Calculated properties

| Formula | Symmetry | Case | Method | Result |
|---|---|---|---|---|
| tetragonal Hg₂SeTe | I-42d | in the Cd₂SeTe lattice | r²SCAN | avg. NN distance r_NN 2.713 Å; average of the 4 shortest interatomic distances from the Hg site 2.749 Å |
| NaLi2AuI4 | I-42m | on the lattice of NaLi2AgI4 | r²SCAN | avg. NN distance r_NN 2.835 Å; average of the 4 shortest interatomic distances from the Au site 2.825 Å |
| tetragonal Pd₄Ag₃ | I4/mmm | in the Au₄Ag₃ lattice | r²SCAN | avg. NN distance r_NN 2.862 Å; average of the 12 shortest interatomic distances from the Pd site 2.886 Å |
| tetragonal cadmium aluminum sulfide | P-42m | in the MgAl₂S₄ lattice | HSE06 | avg. NN distance r_NN 2.296 Å; average of the 4 shortest interatomic distances from the Cd site 2.502 Å |